- O dangling bond (backed by one Si) with F in place of the O near the interface of SiO2 on Si(001) (model 3), 5.4 Å into the amorphous SiO2 from interface 1: r2SCAN (remark: one site in one model; not checked against measurements) passivation reaction energy (negative if exothermic) exchanging atoms with F2 molecules and O2 molecules (Fermi level at mid-gap of Si) -3.00 eV